DFT results

At the HSE level, zirconium substituting for scandium (ZrSc) in trigonal AgScS₂ in No. 164 (remark: further charges may be stable) shows a charge-state transition level (0/1+) referenced to the VBM of 1.90 eV and a charge-state transition level (0/1+) under the CBM of 0.04 eV.
At the r²SCAN level, cubic Mg₆Bi₂PN(111) surface in No. 225 (outermost layer half a layer of P, subsurface Bi, from the bulk band edges) shows an ionization energy of 5.46 eV.